Ga₄As₃Sb (P4̄3m, #215) was studied in GFN1-xTB (tight binding), where its Vickers hardness H_V from an empirical formula equals 3.804 GPa, its polycrystalline P-wave velocity equals 4.205 km s⁻¹, its polycrystalline transverse sound velocity equals 2.218 km s⁻¹ and its Debye temperature derived from elastic moduli equals 251.3 K. Within MACE-MPA-0 (machine-learned potential), Ge₇C (P4̄3m, #215) is found to have a Vickers hardness H_V from an empirical formula of 4.381 GPa, a polycrystalline P-wave velocity of 4.646 km s⁻¹, a polycrystalline transverse sound velocity of 2.313 km s⁻¹ and a Debye temperature derived from elastic moduli of 285.0 K.